According to DFT (r2SCAN), CaMgGe$_{2}$N$_{4}$ [I$\bar{4}$] has a formation energy of -0.70 eV per atom.
At the r2SCAN, of the electrons alone, at long wavelengths level, LaTiTaO$_{6}$ [P312] shows a refractive index of 2.132 and a birefringence of 0.209.
At the hybrid DFT (HSE06) level, magnesium dimolybdate [P2$_{1}$/c] shows a calculated least direct gap of 5.11 eV.
At the hybrid DFT (HSE06) level, beryllium phosphorus nitride [I$\bar{4}$] shows a volume of 9.1 Å³ per atom.